First-principles data

| Formula | Space group | System | Method | Remark | Binding energy to the dislocation in charge state +2 (positive = attractive) [eV] | Binding energy to the dislocation in charge state +1 (positive = attractive) [eV] | Binding energy to the dislocation in charge state 0 (positive = attractive) [eV] |
|---|---|---|---|---|---|---|---|
| SiC | F-43m | C vacancy at the Si core of the 90° Shockley partial, Burgers vector 1/6⟨112⟩, line along ⟨110⟩, glide plane (111), core structure: glide set, with the double-period reconstruction, one defect per 12.3 Å of line | r²SCAN | this method missed its lab check in Si | 1.37 | 1.99 | 2.60 |